## trigonal WMoS3Se (space group P3m1), -2% equibiaxial strain in (0001)
rev-vdW-DF2 results
hole effective mass (harmonic mean over directions): 0.847 mₑ

## trigonal YAl7N8 (space group P3m1)
MS2 results
hole effective mass (harmonic mean over directions): 1.126 mₑ

## ordered W0.5Mo0.5S2, 2D sheet, +2% in-plane uniaxial strain perpendicular to the shortest lattice vector
GFN1-xTB (tight binding) results
hole effective mass (harmonic mean over directions): 1.085 mₑ
E_strain: 3.397 meV per atom
uniaxial stress (tension positive): 1.759 N/m

## Sc4InN5 (space group Immm), +0.8% biaxial strain in the (010) plane
PBE results
hole effective mass (harmonic mean over directions): 0.432 mₑ
E_strain: 1.586 meV per atom
mean biaxial stress (tension positive): 2.833 GPa

## orthorhombic ordered Ta0.5Nb0.5N (space group Imm2)
PBEsol results
hole effective mass (harmonic mean over directions): 0.154 mₑ
modulus of rigidity (Hill average): 259.8 GPa
E_Hill: 625.1 GPa
VRH Poisson's ratio: 0.203
polycrystalline longitudinal sound velocity: 7.698 km s⁻¹

## ZnSnO3 (space group R32)
PBEsol results
hole effective mass (harmonic mean over directions): 1.656 mₑ
modulus of rigidity (Hill average): 56.47 GPa
E_Hill: 152.6 GPa
elastic modulus C11: 273.6 GPa
elastic modulus C12: 153.5 GPa

## tetragonal Ba2HfZrO6 (space group P4/mmm), P = 4.5 GPa
vdW-DF results
remark: doubtful
hole effective mass (harmonic mean over directions): 1.202 mₑ

## orthorhombic Li2PdSe2 (space group Immm)
PBEsol results
remark: doubtful: the gap is so narrow that the bands may be inverted
hole effective mass (harmonic mean over directions): 0.716 mₑ

## monoclinic ordered ZnTe0.75S0.25 (space group Cm)
PBEsol results
hole effective mass (harmonic mean over directions): 0.229 mₑ

## monoclinic scandium oxide (space group C2/m), uniaxial [001] strain of -2.4%
r2SCAN results
hole effective mass (harmonic mean over directions): 2.584 mₑ
E_strain: 5.069 meV per atom
uniaxial stress (tension positive): -5.182 GPa

## monoclinic GaAlO3 (space group Cm)
PBE+D2 results
remark: doubtful
hole effective mass (harmonic mean over directions): 3.586 mₑ

## Al4TeSeS2, 2D sheet
PBEsol results
hole effective mass (harmonic mean over directions): 0.233 mₑ

## hexagonal ordered GaSe0.5S0.5 (space group P-6m2)
r2SCAN+D3(BJ) results
hole effective mass (harmonic mean over directions): 0.344 mₑ

## NaI (space group Fm-3m)
GLLB-SC results
hole effective mass (harmonic mean over directions): 0.896 mₑ

## tetragonal GaAl3P2Sb2 (space group P-4m2), +3% equibiaxial strain in (001)
r2SCAN+D3(BJ) results
hole effective mass (harmonic mean over directions): 0.240 mₑ
E_strain: 14.39 meV per atom
mean biaxial stress (tension positive): 3.071 GPa

## HfGeN2 (space group C2/m)
PBEsol results
hole effective mass (harmonic mean over directions): 0.235 mₑ